Computed values

crystal	symmetry	theory	result
Zr₂Zn₂Al	P4/mbm	r2SCAN meta-GGA	closest Zn–Zn contact distance 2.45 Å; distance between the nearest zinc and aluminum atoms 2.59 Å; distance between the nearest zirconium and zinc atoms 2.79 Å
CoNiIrGa	F4̄3m	r2SCAN meta-GGA	distance between the nearest cobalt and gallium atoms 2.53 Å; distance between the nearest cobalt and nickel atoms 2.53 Å; distance between the nearest nickel and iridium atoms 2.53 Å